DFT results

transition-state theory on r2SCAN+rVV10 predicts that the reaction [C4H10O3P]* + Ru(tmm)(CO)3 → [C4H10O3P]Ru(tmm)(CO)2* + CO (Ru(tmm)(CO)3 = tricarbonyl(trimethylenemethane)ruthenium) at a full inhibitor layer of butylphosphonic acid (bound by BuPO3H2 → PC4H10O3* + ½ H2; 5.6 per nm²) on bare TiN(100) surface (1.78 nm² cell, gas at 10 Pa) (remark: not checked against measurements; from a constrained structure, not a true saddle; its electronic state is in doubt; with estimated vibrations) has a Arrhenius activation energy of the reaction from the adsorbed state (250 °C) of 9.15 eV, a log10 of the prefactor of the reaction from the adsorbed state in s⁻¹ (250 °C) of 11.3 and a log10 of the rate constant of the reaction from the adsorbed state in s⁻¹ (250 °C) of -76.9.
HSE06 (partly with r2SCAN force constants) + T-matrix and Boltzmann transport predicts that Ru on Si's site in diamond cubic Si in Fd-3m (neutral) (remark: the same calculation in r2SCAN missed its lab check; from a small supercell, whose images affect the defect strongly) has a lattice thermal conductivity at 300 K (1e17 defects/cm³) of 173 W/(m K), a lattice thermal conductivity at 300 K (1e18 defects/cm³) of 168 W/(m K), a lattice thermal conductivity at 300 K (1e19 defects/cm³) of 143 W/(m K), a lattice thermal conductivity at 300 K (1e20 defects/cm³) of 82.7 W/(m K) and a lattice thermal conductivity at 300 K (1e21 defects/cm³) of 29.7 W/(m K).
PBEsol on rescaled r2SCAN geometries gives one B atom captured by the Al monovacancy in intermetallic Al3Sc in Pm-3m (remark: not checked against measurements) a log10 of the vacancies per host atom needed to trap half of the B (100 °C) of -13.7, a log10 of the vacancies per host atom needed to trap half of the B (400 °C) of -8.3 and a log10 of the vacancies per host atom needed to trap half of the B (800 °C) of -5.8.
r2SCAN+rVV10 gives a bilayer of WSSe (S-W-Se from the bottom) on MoSSe (Se-Mo-S from the bottom) with its upper layer shifted 5/12 of the cell's long diagonal from AbA AbA stacking (sites lettered from the bottom, anions in capitals, strained to a common lattice, AbA BcB is at 1/3) (remark: not checked against measurements) an energy relative to AbA BcB stacking of 8.59 meV per unit cell, an interlayer spacing between the facing atomic planes of 3.141 Å and an electrostatic potential step (vacuum above minus below) of -32.3 mV.
PBE0-D3(BJ)//ωB97X-D3(BJ) predicts that gaseous Mo(CO)2(CNMe) (name: dicarbonyl(methyl isocyanide)molybdenum) (remark: not checked against measurements; a ground state's spin is unsure) has an adiabatic ionization energy of 6.92 eV.
rev-vdW-DF2//r2SCAN+rVV10 predicts that the reaction Ru(EtCp)2 → C14H17Ru* + H* (by C-H scission; Ru(EtCp)2 = bis(ethylcyclopentadienyl)ruthenium) at a full inhibitor layer of diethyl sulfide (bound by Et2S → C4H9S* + ½ H2; 2.7 per nm²) on pristine Cu(111) (1.48 nm² cell) (remark: not checked against measurements; the inhibitors move aside, over an unknown barrier) has a reaction energy (from the separated reactants to the adsorbed products) of 0.76 eV.
transition-state theory on optB88-vdW//r2SCAN+rVV10 predicts that MoCl5 adsorbed on a full inhibitor layer of pyridine (bound by pyridine → C5H4N* + ½ H2; 4.7 per nm²) on bare W(110) (1.48 nm² cell, gas at 10 Pa) (remark: not checked against measurements; each molecule is taken to wait as the bound ion; the adsorbed precursor is ionized, so this holds only at about one per cell; with estimated vibrations) has a log10 of the equilibrium fractional coverage by the intact molecule, ignoring reactions (400 °C) of 0.0.
r²SCAN predicts that a vacancy of Sr next to interstitial H in tetragonal SrTiO3 in I4/mcm (charge -1) has a Bader charge of Sr (one atom 3.5 Å from the defect's centre) of 1.62 e, a Bader charge of O (one atom 3.6 Å from the defect's centre) of -1.27 e, a Bader charge of Sr (one atom 4.4 Å from the defect's centre) of 1.63 e, a Bader charge of O (mean over 2 atoms 4.5 Å from the defect's centre) of -1.28 e, a Bader charge of O (mean over 3 atoms 4.7 Å from the defect's centre) of -1.31 e and a Bader charge of O (one atom 4.9 Å from the defect's centre) of -1.31 e.
r2SCAN+rVV10//rev-vdW-DF2 predicts that acac ligand loss from Al(CH3CH(CH2)CH3)2(acac)* to give Al(CH3CH(CH2)CH3)2* and acac* on the Al/Rh termination of RhAl(110) (acac: acetylacetonate) (remark: the same calculation in rev-vdW-DF2 missed its lab check; the barrier may be too low, as DFT didn't follow the whole path; DFT didn't follow the whole path) has an activation barrier from the adsorbed reactant of 1.19 eV and an energy of the transition state relative to the gas-phase reactant of -0.94 eV.
transition-state theory on r2SCAN+rVV10 gives the reaction Ti-O + HF → Ti-F + H-O of one molecule with one Ti-O bond in amorphous phase of TiO2 (at one 1.79 Å bond picked for a low product, with the attacked Ti bonded to 5 O, and the leaving O to 2 Ti at an angle of 138° to the bond) (remark: not checked against measurements; a learned potential made the glass; other bonds change too; the attacked bond doesn't fully break; no tunnelling or back reaction) a log10 of the prefactor in s⁻¹ (including the zero-point term, 25 °C) of 13.8, a log10 of the prefactor in s⁻¹ (including the zero-point term, 400 °C) of 13.2 and a log10 of the prefactor in s⁻¹ (including the zero-point term, 900 °C) of 13.0.
r²SCAN predicts that an O atom (bonded to 4 Ga; 2.41 Å from the defect) at interstitial H (charge +1; as a hydroxyl; nearest metals Ga at 2.3 Å, Ga at 2.4 Å, Ga at 2.5 Å, Ga at 2.7 Å and Ga at 3.1 Å) in Ga2O3 (amorphous) (remark: not checked against measurements; a learned potential made the glass; without the cell's charged background, about 0.2 eV higher per unit of positive charge; with the core hole its sign may differ) has an initial-state O 1s binding-energy shift (relative to its element's mean in the defect-free film) of 0.55 eV and an initial-state O 1s binding-energy shift (relative to the same atom without the defect) of 0.25 eV.
r2SCAN+rVV10 gives SiBr4 adsorbed on amorphous Al2O3 with 7.2 OH per nm² (coverage 0.90 per nm², intact) (remark: one small patch, and a learned potential made the glass; the surface is metastable, as it has a lower form; at best metastable, as a reacted form is lower in r2SCAN+rVV10) a shortest bond from adsorbate Si to surface O of 1.71 Å, a shortest hydrogen bond (O-H···Br, from the surface's H to the acceptor) of 2.27 Å and a largest change in Br-Si bond length on adsorption of 0.277 Å.
r²SCAN gives (111) cleavage of Al in Fm-3m (cut between atomic planes 2.30 Å apart) a traction (at a rigid opening of 1.05 Å) of 8.85 GPa, a traction (at a rigid opening of 1.4 Å) of 5.87 GPa, a traction (at a rigid opening of 1.9 Å) of 3.36 GPa, a traction (at a rigid opening of 2.6 Å) of 1.57 GPa and a traction (at a rigid opening of 3.6 Å) of 0.46 GPa.
optB88-vdW//r2SCAN+rVV10 predicts that HfCl4 adsorbed on a full inhibitor layer of bis(dimethylamino)dimethylsilane (bound by SiMe2(NMe2)2 + H* → SiC4H12N* + C2H7N; 1.7 per nm²) on amorphous HfO2 with 6.7 OH per nm² (1.19 nm² cell) (remark: not checked against measurements; includes a rearrangement of the surface; one patch of a glass that a learned potential made) has a molecular adsorption energy (negative if bound) of -2.13 eV.
r2SCAN on HSE06 geometries gives substitutional Ru on the Zn site in zinc oxide ZnO (charge +1, spin 5/2, about C3v symmetry, nucleus: O with 4 Zn at 1.95 to 1.97 Å, 4.98 Å from the atom with the most spin, mean of 9 alike) (remark: in a test radical the isotropic part was over 25% off the all-electron value) an isotropic ¹⁷O hyperfine coupling a of -0.76 MHz and an axial ¹⁷O hyperfine coupling b (A∥ = a + 2b) of -0.26 MHz.
HSE06 on r2SCAN geometries gives an O atom (neighbours Ga at 1.84 Å (which has 4 O), Zn at 1.88 Å (3 O), Ga at 1.98 Å (3 O); 3.1 Å from the defect) at an O vacancy (charge 0; the missing O was bonded to 1 Ga and 2 Zn; nearest metals Ga at 1.5 Å, Zn at 1.7 Å, Zn at 2.8 Å, In at 3.1 Å and Ga at 3.6 Å) in amorphous InGaZnO4 of low density (4.75 g/cm³) (remark: such values missed their lab check; a learned potential made the glass) a quadrupole coupling C_Q of ¹⁷O of 5.31 MHz and a field-gradient asymmetry η of 0.39.